First-principles data

Crystal  Symmetry  Theory  Result
HfMoS4  P-6m2  PBE+D3(BJ)  formation energy from the elements -1.17 eV atom⁻¹
ZnCdTe<sub>2</sub>  R3m  DFT (PBE)  mass density 5.526 g/cm³; nearest-neighbor distance averaged over all atoms 2.719 Å; length of lattice vector a 4.506 Å; c lattice constant 22.20 Å; average Zn-site bond length (4 nearest neighbors) 2.712 Å
PtPdGeSi  Pm  DFT (PBE)  average DOS within approximately ±0.2 eV of the Fermi level 0.268 states/eV per atom
VZrC2  R-3m  SCAN  calculated bandgap energy 0.00 eV